tetragonal Cd2OSe [P4/nmm, #129] (lattice parameters set to Ca2OSe values) was studied in TPSS, where its DOS within ~0.2 eV of E_F equals 0.212 states/eV per atom.

hexagonal NaAuS [P6_3/mmc, #194] was studied in r2SCAN meta-GGA, where its cell volume per atom equals 20.9 Å^3/atom.

Within r2SCAN+D3(BJ), orthorhombic C13H16Ru [P2_12_12_1, #19] (at a pressure of 4 GPa) (remark: doubtful: the cell isn't fully relaxed) is found to have a m_h* (harmonic average over directions) of 6.715 m0.

Within DFT-LDA, Ir3Ge [Fm-3m] is found to have a calculated E_gap of 0.00 eV.

rhombohedral ordered Cd0.125Zn0.875Te [R3m, #160] was studied in MACE-MPA-0 (machine-learned potential), where its VRH shear modulus G equals 18.77 GPa, its E_VRH equals 49.31 GPa, its elastic constant C11 equals 74.07 GPa, its elastic constant C12 equals 31.14 GPa, its elastic constant C13 equals 26.15 GPa and its elastic constant C33 equals 81.33 GPa.

Within BLYP, RhIn2 [I4/mcm] is found to have a bulk modulus of 50 GPa.

tetragonal ordered Hf0.5Ti0.5Ag5 [I4/mmm, #139] (-1% strain applied along the [001] axis) was studied in AM05, where its DOS within ~0.4 eV of E_F equals 0.573 states/eV per atom.

tetragonal TiAlV2Pd12 [I4/mmm, #139] was studied in r2SCAN-L, where its DOS within ~0.4 eV of E_F equals 0.593 states/eV per atom and its maximum local spin moment equals 1.265 μB.

Within MACE-MPA-0 (machine-learned potential), VMnCoGe [P4mm] is found to have a bulk modulus of 165 GPa.

Within r2SCAN+rVV10, Cs2CdF4 [I4/mmm] is found to have a formation enthalpy of -2.83 eV atom⁻¹.

tetragonal Rb2GeH5F [I4mm, #107] was studied in HSE06 hybrid DFT, where its elastic constant C33 equals 23.34 GPa, its elastic constant C44 equals 7.79 GPa, its VRH Poisson's ratio equals 0.287, its aggregate compressional wave velocity V_P equals 2.979 km/s, its transverse acoustic velocity v_T in polycrystalline form equals 1.628 km/s and its elastic-constant Debye temperature T_D equals 213.8 K.

MnFe3Si4 [R3] (-0.8% biaxial strain in the (0001) plane) was studied in DFT (PBEsol), where its DOS within ~0.2 eV of E_F equals 0.777 states/eV per atom, its spin polarization near E_F equals -20.18 % and its mean in-plane normal stress in the tension-positive convention equals -4.179 GPa.

Within HSE06 hybrid DFT, rhombohedral W2CoPtSi2 [R-3m, #166] is found to have a DOS within ~0.2 eV of E_F of 0.524 states/eV per atom.

Within r2SCAN meta-GGA, tetragonal Ti4VIn3 [I4/mmm, #139] is found to have a DOS within ~0.2 eV of E_F of 0.570 states/eV per atom.

MnFe5Pd2 [Pmmm] (+2% biaxial strain in the (001) plane) was studied in DFT (PBEsol), where its cell volume per atom equals 12.7 Å^3/atom.

orthorhombic ordered Mg0.5Hg0.5SiAs2 [Fmm2, #42] was studied in DFT-LDA (remark: doubtful: it includes the strain energy of another functional's geometry), where its energy difference ΔE with respect to the I-4 ordered configuration equals 81.27 meV/atom.